r2SCAN + harmonic transition-state theory predicts that an O vacancy near the interface of La-doped HfO2/SiO2 on Si(001) (0.2 Å into the amorphous HfO2 from interface 2, the first interface of SiO2 with HfO2, total charge 0, reaction: the O vacancy + H2 → 2 H on its cations) (remark: one path at one site in one model; the bonds that change differ from those named; only H's modes are counted; no tunnelling; not checked against measurements) has a kinetic isotope effect on the forward rate, hydrogen over deuterium (at 125 °C) of 3.5, a kinetic isotope effect on the forward rate, hydrogen over deuterium (at 400 °C) of 2.4, a kinetic isotope effect on the reverse rate, hydrogen over deuterium (at 125 °C) of 3.1 and a kinetic isotope effect on the reverse rate, hydrogen over deuterium (at 400 °C) of 2.0.

r2SCAN + harmonic transition-state theory gives threefold-coordinated Si with back bonds to one Ge, one O and one Si near the interface of HfO2/SiO2 on Si-strained Si0.5Ge0.5(001) (0.7 Å into the Si0.5Ge0.5 from interface 1, the upper (001) face of Si0.5Ge0.5 against SiO2, total charge 0, reaction: Si• + H2 → Si-H + H) (remark: one path at one site in one model; the released atom ends up bonded, not free; only H's modes are counted; no tunnelling; the same calculation in HSE06 missed its lab check) a kinetic isotope effect on the forward rate, hydrogen over deuterium (at 125 °C) of 4.5, a kinetic isotope effect on the forward rate, hydrogen over deuterium (at 400 °C) of 2.9, a kinetic isotope effect on the reverse rate, hydrogen over deuterium (at 125 °C) of 3.8 and a kinetic isotope effect on the reverse rate, hydrogen over deuterium (at 400 °C) of 2.2.

r2SCAN + harmonic transition-state theory gives an O vacancy near the interface of Al2O3 on 4H-SiC(0001) (0.8 Å into the amorphous Al2O3 from interface 1, the Si face, (0001), of 4H-SiC against Al2O3, total charge +1, reaction: H in the O vacancy → the vacancy + H on a nearby anion) (remark: one path at one site in one model; only H's modes are counted; no tunnelling; not checked against measurements) a kinetic isotope effect on the forward rate, hydrogen over deuterium (at 125 °C) of 2.0 and a kinetic isotope effect on the forward rate, hydrogen over deuterium (at 400 °C) of 1.7.

r2SCAN + harmonic transition-state theory predicts that an O3≡Si• dangling bond near the SiO2/Si0.75Ge0.25(001) interface, with the Si0.75Ge0.25 pseudomorphically strained to Si (3.6 Å into the amorphous SiO2 from interface 2, total charge 0, reaction: Si-H + H′2 → Si-H′ + HH′) (remark: one path at one site in one model; only H's modes are counted; no tunnelling; the same calculation in HSE06 missed its lab check) has a kinetic isotope effect on the forward rate, hydrogen over deuterium (at 125 °C) of 2.0, a kinetic isotope effect on the forward rate, hydrogen over deuterium (at 400 °C) of 2.0, a kinetic isotope effect on the reverse rate, hydrogen over deuterium (at 125 °C) of 1.7 and a kinetic isotope effect on the reverse rate, hydrogen over deuterium (at 400 °C) of 1.9.

r2SCAN + harmonic transition-state theory gives an ordinary Si-Si bond near the interface between SiO2 and Si(001) (model 2) (1.9 Å into the Si from interface 1, total charge 0, reaction: Si-Si + H2O → Si-OH + H-Si) (remark: one path at one site in one model; only H's modes are counted; no tunnelling; not checked against measurements) a kinetic isotope effect on the forward rate, hydrogen over deuterium (at 125 °C) of 4.7, a kinetic isotope effect on the forward rate, hydrogen over deuterium (at 400 °C) of 2.6, a kinetic isotope effect on the reverse rate, hydrogen over deuterium (at 125 °C) of 2.0 and a kinetic isotope effect on the reverse rate, hydrogen over deuterium (at 400 °C) of 1.7.

r2SCAN + harmonic transition-state theory gives a C dangling bond (backed by three Si) near the interface of SiO2 on the polar faces of 4H-SiC (model 4) (0.8 Å into the 4H-SiC from interface 2, the C face, (000-1), of 4H-SiC against SiO2, total charge 0, reaction: C• + H2 → C-H + H) (remark: one path at one site in one model; only H's modes are counted; no tunnelling; the same calculation in HSE06 missed its lab check) a kinetic isotope effect on the forward rate, hydrogen over deuterium (at 125 °C) of 4.5, a kinetic isotope effect on the forward rate, hydrogen over deuterium (at 400 °C) of 2.9, a kinetic isotope effect on the reverse rate, hydrogen over deuterium (at 125 °C) of 2.8 and a kinetic isotope effect on the reverse rate, hydrogen over deuterium (at 400 °C) of 2.0.

r2SCAN+rVV10 + harmonic transition-state theory gives an O dangling bond (backed by one Hf) near the interface of amorphous HfO2 on monolayer WSe2 (1.2 Å into the amorphous HfO2 from interface 1, total charge 0, reaction: O-H + H′2 → O-H′ + HH′) (remark: one path at one site in one model; more than one step, with one saddle converged; only H's modes are counted; no tunnelling; not checked against measurements) a kinetic isotope effect on the forward rate, hydrogen over deuterium (at 125 °C) of 0.9, a kinetic isotope effect on the forward rate, hydrogen over deuterium (at 400 °C) of 1.2, a kinetic isotope effect on the reverse rate, hydrogen over deuterium (at 125 °C) of 0.9 and a kinetic isotope effect on the reverse rate, hydrogen over deuterium (at 400 °C) of 1.2.

r2SCAN + harmonic transition-state theory predicts that oxygen vacancy near the a-Al2O3/a-InGaZn4O7 interface (1.4 Å into the amorphous InGaZn4O7 from interface 2, total charge +2, reaction: H in the O vacancy + H on a nearby anion → the vacancy + H2) (remark: one path at one site in one model; only H's modes are counted; no tunnelling; not checked against measurements) has a kinetic isotope effect on the forward rate, hydrogen over deuterium (at 125 °C) of 4.0, a kinetic isotope effect on the forward rate, hydrogen over deuterium (at 400 °C) of 2.4, a kinetic isotope effect on the reverse rate, hydrogen over deuterium (at 125 °C) of 2.5 and a kinetic isotope effect on the reverse rate, hydrogen over deuterium (at 400 °C) of 2.2.

r2SCAN + harmonic transition-state theory predicts that oxygen vacancy (V_O) in the vicinity of the GeO2/Ge(001) interface (2.1 Å into the amorphous GeO2 from interface 1, total charge 0, reaction: Ge-Ge + H2 → Ge-H + H-Ge) (remark: one path at one site in one model; may include a change elsewhere in the stack; only H's modes are counted; no tunnelling; not checked against measurements) has a kinetic isotope effect on the forward rate, hydrogen over deuterium (at 125 °C) of 2.4, a kinetic isotope effect on the forward rate, hydrogen over deuterium (at 400 °C) of 2.2, a kinetic isotope effect on the reverse rate, hydrogen over deuterium (at 125 °C) of 2.6 and a kinetic isotope effect on the reverse rate, hydrogen over deuterium (at 400 °C) of 1.9.

r2SCAN + harmonic transition-state theory predicts that a regular O atom near the interface of amorphous HfO2 on amorphous In2O3 (4.2 Å into the amorphous In2O3 from interface 2, total charge +1, reaction: O-H → H on another O, sought towards the channel's middle) (remark: one path at one site in one model; an end point may not be fully relaxed; may include a change elsewhere in the stack; the reactants have a lower arrangement; only H's modes are counted; no tunnelling; not checked against measurements) has a kinetic isotope effect on the forward rate, hydrogen over deuterium (at 125 °C) of 3.5 and a kinetic isotope effect on the forward rate, hydrogen over deuterium (at 400 °C) of 2.3.

r2SCAN + harmonic transition-state theory predicts that Ge_2O≡Ge dangling bond near the Ge(001)/Al2O3 interface (0.9 Å into the Ge from interface 1, the upper (001) face of Ge against Al2O3, total charge +1, reaction: Ge-H + H in a bond of the channel → bare Ge + H2) (remark: one path at one site in one model; only H's modes are counted; no tunnelling; not checked against measurements) has a kinetic isotope effect on the forward rate, hydrogen over deuterium (at 125 °C) of 2.5 and a kinetic isotope effect on the forward rate, hydrogen over deuterium (at 400 °C) of 1.8.

r2SCAN + harmonic transition-state theory predicts that a regular O atom near the interface of amorphous HfO2 on amorphous In3GaZn2O8 (1.6 Å into the amorphous In3GaZn2O8 from interface 2, total charge +1, reaction: O-H → H on another O, sought towards the channel's middle) (remark: one path at one site in one model; the reactants have a lower arrangement; only H's modes are counted, with one too many at the saddle; no tunnelling; not checked against measurements) has a kinetic isotope effect on the forward rate, hydrogen over deuterium (at 125 °C) of 1.9 and a kinetic isotope effect on the forward rate, hydrogen over deuterium (at 400 °C) of 1.4.

r2SCAN + harmonic transition-state theory predicts that a Ga DB backed by three N atoms near the interface of SiO2 with the polar faces of Al0.25Ga0.75N (0.6 Å into the Al0.25Ga0.75N from interface 1, the metal face, (0001), of Al0.25Ga0.75N against SiO2, total charge +1, reaction: Ga-H + H on an anion → bare Ga + H2) (remark: one path at one site in one model; the reactants have a lower arrangement; only H's modes are counted, with one too many at the saddle; no tunnelling; not checked against measurements) has a kinetic isotope effect on the forward rate, hydrogen over deuterium (at 125 °C) of 2.3 and a kinetic isotope effect on the forward rate, hydrogen over deuterium (at 400 °C) of 1.5.

r2SCAN + harmonic transition-state theory predicts that an O vacancy near the interface of amorphous HfO2 on amorphous SiO2 (2.7 Å into the amorphous HfO2 from interface 1, total charge 0, reaction: the O vacancy + H2 → 2 H on its cations) (remark: one path at one site in one model; only H's modes are counted, with one too many at the saddle; no tunnelling; not checked against measurements) has a kinetic isotope effect on the forward rate, hydrogen over deuterium (at 125 °C) of 1.5, a kinetic isotope effect on the forward rate, hydrogen over deuterium (at 400 °C) of 1.3, a kinetic isotope effect on the reverse rate, hydrogen over deuterium (at 125 °C) of 1.0 and a kinetic isotope effect on the reverse rate, hydrogen over deuterium (at 400 °C) of 0.9.

r2SCAN + harmonic transition-state theory gives a dangling bond on a Ga atom back-bonded to two As and one O, near the interface between Al2O3 and In0.5Ga0.5As(001) terminated by cations (0.5 Å into the In0.5Ga0.5As from interface 1, the upper cation-terminated (001) face of In0.5Ga0.5As against Al2O3, total charge 0, reaction: Ga• + H2 → Ga-H + H) (remark: one path at one site in one model; the released atom ends up bonded, not free; only H's modes are counted; no tunnelling; not checked against measurements) a kinetic isotope effect on the forward rate, hydrogen over deuterium (at 125 °C) of 3.9 and a kinetic isotope effect on the forward rate, hydrogen over deuterium (at 400 °C) of 2.7.

r2SCAN + harmonic transition-state theory gives N_2O≡Si dangling bond near the Si(001)/Si4O5N2 interface (1.9 Å into the amorphous Si4O5N2 from interface 1, total charge 0, reaction: Si-H + H2O → Si-OH + H2) (remark: one path at one site in one model; only H's modes are counted; no tunnelling; not checked against measurements) a kinetic isotope effect on the forward rate, hydrogen over deuterium (at 125 °C) of 4.0, a kinetic isotope effect on the forward rate, hydrogen over deuterium (at 400 °C) of 2.5, a kinetic isotope effect on the reverse rate, hydrogen over deuterium (at 125 °C) of 1.3 and a kinetic isotope effect on the reverse rate, hydrogen over deuterium (at 400 °C) of 1.6.

r2SCAN + harmonic transition-state theory gives near-interfacial V_O in model 2 of an amorphous SiO2/InGaZnO4 bilayer, both layers amorphous (1.8 Å into the amorphous SiO2 from interface 2, total charge +2, reaction: H in the O vacancy + H on a nearby anion → the vacancy + H2) (remark: one path at one site in one model; only H's modes are counted, with one too many at the saddle; no tunnelling; not checked against measurements) a kinetic isotope effect on the forward rate, hydrogen over deuterium (at 125 °C) of 2.3, a kinetic isotope effect on the forward rate, hydrogen over deuterium (at 400 °C) of 1.4, a kinetic isotope effect on the reverse rate, hydrogen over deuterium (at 125 °C) of 0.9 and a kinetic isotope effect on the reverse rate, hydrogen over deuterium (at 400 °C) of 1.1.

r2SCAN + harmonic transition-state theory predicts that a Si DB backed by three N atoms near the interface of Si3N4 with the polar faces of GaN (1.0 Å into the amorphous Si3N4 from interface 2, the N face, (000-1), of GaN against Si3N4, total charge 0, reaction: Si-H → bare Si + H on a nearby anion) (remark: one path at one site in one model; the bonds that change differ from those named; only H's modes are counted; no tunnelling; not checked against measurements) has a kinetic isotope effect on the forward rate, hydrogen over deuterium (at 125 °C) of 2.2, a kinetic isotope effect on the forward rate, hydrogen over deuterium (at 400 °C) of 1.7, a kinetic isotope effect on the reverse rate, hydrogen over deuterium (at 125 °C) of 3.9 and a kinetic isotope effect on the reverse rate, hydrogen over deuterium (at 400 °C) of 2.4.

r2SCAN + harmonic transition-state theory predicts that a Si dangling bond (backed by two Si and one Ge, a centre of the Pb family) near the interface of SiO2 on Si0.5Ge0.5(001) with the in-plane lattice parameter of the Si0.5Ge0.5 fixed to that of Si (0.9 Å into the Si0.5Ge0.5 from interface 1, total charge +1, reaction: Si-H + H in a bond of the channel → bare Si + H2) (remark: one path at one site in one model; only H's modes are counted, with one too many at the saddle; no tunnelling; the same calculation in HSE06 missed its lab check) has a kinetic isotope effect on the forward rate, hydrogen over deuterium (at 125 °C) of 1.6, a kinetic isotope effect on the forward rate, hydrogen over deuterium (at 400 °C) of 1.3, a kinetic isotope effect on the reverse rate, hydrogen over deuterium (at 125 °C) of 2.1 and a kinetic isotope effect on the reverse rate, hydrogen over deuterium (at 400 °C) of 1.7.

r2SCAN + harmonic transition-state theory gives a regular Si-O bond near the interface of SiO2 on GaN(1-100) (1.3 Å into the amorphous SiO2 from interface 1, total charge 0, reaction: Si-O + H2 → Si-H + H-O) (remark: one path at one site in one model; only H's modes are counted; no tunnelling; not checked against measurements) a kinetic isotope effect on the forward rate, hydrogen over deuterium (at 125 °C) of 1.2, a kinetic isotope effect on the forward rate, hydrogen over deuterium (at 400 °C) of 1.6, a kinetic isotope effect on the reverse rate, hydrogen over deuterium (at 125 °C) of 3.4 and a kinetic isotope effect on the reverse rate, hydrogen over deuterium (at 400 °C) of 2.3.

r2SCAN + harmonic transition-state theory predicts that nitrogen vacancy (V_N) in the vicinity of the Si2N2O/Si(001) interface (1.4 Å into the amorphous Si2N2O from interface 1, total charge +1, reaction: among the atoms of the N vacancy + H2, a step that breaks N-Si, Si-Si and H-H and forms Si-H and Si-H) (remark: one path at one site in one model; a more direct path may be much lower; only H's modes are counted; no tunnelling; not checked against measurements) has a kinetic isotope effect on the forward rate, hydrogen over deuterium (at 125 °C) of 2.4, a kinetic isotope effect on the forward rate, hydrogen over deuterium (at 400 °C) of 2.1, a kinetic isotope effect on the reverse rate, hydrogen over deuterium (at 125 °C) of 2.4 and a kinetic isotope effect on the reverse rate, hydrogen over deuterium (at 400 °C) of 1.8.

r2SCAN + harmonic transition-state theory gives an O vacancy near the interface between amorphous Al2O3 and bixbyite In2O3(001), Al2O3 on top (2.5 Å into the bixbyite In2O3 from interface 2, total charge 0, reaction: the O vacancy + H2 → 2 H on its cations) (remark: one path at one site in one model; only H's modes are counted; no tunnelling; not checked against measurements) a kinetic isotope effect on the forward rate, hydrogen over deuterium (at 125 °C) of 4.1, a kinetic isotope effect on the forward rate, hydrogen over deuterium (at 400 °C) of 2.6, a kinetic isotope effect on the reverse rate, hydrogen over deuterium (at 125 °C) of 1.9 and a kinetic isotope effect on the reverse rate, hydrogen over deuterium (at 400 °C) of 1.6.

r2SCAN + harmonic transition-state theory gives oxygen vacancy near the a-Al2O3/a-InGaZnO4 interface (2.0 Å into the amorphous Al2O3 from interface 2, total charge +1, reaction: H in the O vacancy → the vacancy + H on a nearby anion) (remark: one path at one site in one model; an end point may not be fully relaxed; only H's modes are counted; no tunnelling; not checked against measurements) a kinetic isotope effect on the forward rate, hydrogen over deuterium (at 125 °C) of 1.5, a kinetic isotope effect on the forward rate, hydrogen over deuterium (at 400 °C) of 1.4, a kinetic isotope effect on the reverse rate, hydrogen over deuterium (at 125 °C) of 3.8 and a kinetic isotope effect on the reverse rate, hydrogen over deuterium (at 400 °C) of 2.3.

r2SCAN + harmonic transition-state theory predicts that an In dangling bond (back-bonded to two As and one O) near the HfO2/In-terminated InAs(001) interface (0.3 Å into the InAs from interface 1, the upper cation-terminated (001) face of InAs against HfO2, total charge +1, reaction: In-H + H on an anion → bare In + H2) (remark: one path at one site in one model; only H's modes are counted; no tunnelling; not checked against measurements) has a kinetic isotope effect on the forward rate, hydrogen over deuterium (at 125 °C) of 2.7, a kinetic isotope effect on the forward rate, hydrogen over deuterium (at 400 °C) of 2.0, a kinetic isotope effect on the reverse rate, hydrogen over deuterium (at 125 °C) of 1.9 and a kinetic isotope effect on the reverse rate, hydrogen over deuterium (at 400 °C) of 1.9.

r2SCAN + harmonic transition-state theory gives a dangling bond on a Si atom with two Si-Ge bonds and one Si-Si bond near the interface of a HfO2/SiO2 gate stack on Si0.75Ge0.25(001) pseudomorphically strained to Si (0.6 Å into the Si0.75Ge0.25 from interface 4, the lower (001) face of Si0.75Ge0.25 against SiO2, total charge 0, reaction: Si• + HCl → Si-Cl + H) (remark: one path at one site in one model; a route with other bond changes is lower; the released atom ends up bonded, not free; only H's modes are counted; no tunnelling; not checked against measurements) a kinetic isotope effect on the forward rate, hydrogen over deuterium (at 125 °C) of 3.5, a kinetic isotope effect on the forward rate, hydrogen over deuterium (at 400 °C) of 2.2, a kinetic isotope effect on the reverse rate, hydrogen over deuterium (at 125 °C) of 2.3 and a kinetic isotope effect on the reverse rate, hydrogen over deuterium (at 400 °C) of 1.7.

r2SCAN + harmonic transition-state theory predicts that oxygen vacancy near the a-Al2O3/a-InGa3Zn2O8 interface (5.2 Å into the amorphous Al2O3 from interface 1, total charge +2, reaction: H in the O vacancy + H on a nearby anion → the vacancy + H2) (remark: one path at one site in one model; the H2 is bound to the site; the reactants have a lower arrangement; only H's modes are counted; no tunnelling; not checked against measurements) has a kinetic isotope effect on the forward rate, hydrogen over deuterium (at 125 °C) of 2.5 and a kinetic isotope effect on the forward rate, hydrogen over deuterium (at 400 °C) of 1.7.

r2SCAN + harmonic transition-state theory gives near-interfacial oxygen vacancy in the Al2O3/GaN(0001) system (1.1 Å into the amorphous Al2O3 from interface 2, the N face, (000-1), of GaN against Al2O3, total charge +1, reaction: H in the O vacancy → the vacancy + H on a nearby anion) (remark: one path at one site in one model; only H's modes are counted; no tunnelling; not checked against measurements) a kinetic isotope effect on the forward rate, hydrogen over deuterium (at 125 °C) of 2.1, a kinetic isotope effect on the forward rate, hydrogen over deuterium (at 400 °C) of 1.7, a kinetic isotope effect on the reverse rate, hydrogen over deuterium (at 125 °C) of 4.6 and a kinetic isotope effect on the reverse rate, hydrogen over deuterium (at 400 °C) of 2.6.

r2SCAN + harmonic transition-state theory gives an O vacancy near the o-Hf0.5Zr0.5O2(100)/a-SiO2 interface (5.9 Å into the orthorhombic Hf0.5Zr0.5O2 from interface 1, total charge +1, reaction: H in the O vacancy → the vacancy + H on a nearby anion) (remark: one path at one site in one model; only H's modes are counted, with one too many at the saddle; no tunnelling; not checked against measurements) a kinetic isotope effect on the forward rate, hydrogen over deuterium (at 125 °C) of 0.8 and a kinetic isotope effect on the forward rate, hydrogen over deuterium (at 400 °C) of 0.9.

r2SCAN + harmonic transition-state theory predicts that near-interfacial oxygen vacancy in the Al2O3/Al0.25Ga0.75N(0001) system (1.1 Å into the amorphous Al2O3 from interface 2, the N face, (000-1), of Al0.25Ga0.75N against Al2O3, total charge +1, reaction: H in the O vacancy → the vacancy + H on a nearby anion) (remark: one path at one site in one model; only H's modes are counted; no tunnelling; not checked against measurements) has a kinetic isotope effect on the forward rate, hydrogen over deuterium (at 125 °C) of 2.1 and a kinetic isotope effect on the forward rate, hydrogen over deuterium (at 400 °C) of 1.7.

r2SCAN + harmonic transition-state theory predicts that host Hf-O bond close to the interface of an amorphous HfO2 film on amorphous InGaZn4O7 (1.7 Å into the amorphous HfO2 from interface 2, total charge 0, reaction: Hf-O + H2 → Hf-H + H-O) (remark: one path at one site in one model; only H's modes are counted, with one too many at the saddle; no tunnelling; not checked against measurements) has a kinetic isotope effect on the forward rate, hydrogen over deuterium (at 125 °C) of 1.5, a kinetic isotope effect on the forward rate, hydrogen over deuterium (at 400 °C) of 1.3, a kinetic isotope effect on the reverse rate, hydrogen over deuterium (at 125 °C) of 2.2 and a kinetic isotope effect on the reverse rate, hydrogen over deuterium (at 400 °C) of 1.5.

r2SCAN + harmonic transition-state theory predicts that the •Si≡Si3 defect near the HfO2/Si(001) interface (0.7 Å into the Si from interface 2, the lower (001) face of Si against HfO2, total charge +1, reaction: Si-H + H in a bond of the channel → bare Si + H2) (remark: one path at one site in one model; only H's modes are counted; no tunnelling; the same calculation in HSE06 missed its lab check) has a kinetic isotope effect on the forward rate, hydrogen over deuterium (at 125 °C) of 1.9, a kinetic isotope effect on the forward rate, hydrogen over deuterium (at 400 °C) of 1.6, a kinetic isotope effect on the reverse rate, hydrogen over deuterium (at 125 °C) of 2.5 and a kinetic isotope effect on the reverse rate, hydrogen over deuterium (at 400 °C) of 2.2.

r2SCAN + harmonic transition-state theory predicts that a Si dangling bond (backed by two O and one Ge) near the interface of SiO2 on Ge(001) (1.1 Å into the amorphous SiO2 from interface 2, total charge 0, reaction: Si• + HF → Si-F + H) (remark: one path at one site in one model; the released atom ends up bonded, not free; only H's modes are counted, with one too many at the saddle; no tunnelling; not checked against measurements) has a kinetic isotope effect on the forward rate, hydrogen over deuterium (at 125 °C) of 1.8 and a kinetic isotope effect on the forward rate, hydrogen over deuterium (at 400 °C) of 1.4.